Compound & Space group & Case & Functional & Computed smallest direct gap [eV] \\
\hline
CaAl2Si2-type BaMg2As2 & P-3m1 & (11-20) surface, 13.4 Å film & HSE12s+SOC & 1.863 \\
(10-10) SrNiO$_3$ surface & P6$_3$mc & slab thickness = 18.5 Å & HSE & 3.333 \\
(100) Zn$_6$S$_5$Se surface & C2 & slab thickness = 17.2 Å & HSE & 3.213 \\
MgCd5Te6 & Cm & - & HSE & 1.772 \\